adatom of carbon on the (100)-oriented molybdenum surface, carbon coverage of 1.3 nm⁻², most stable position
functional: rev-vdW-DF2
height of C above the clean surface's top atoms: 0.60 Å
distance from C to the nearest Mo: 2.15 Å
Bader charge of C: -1.26 e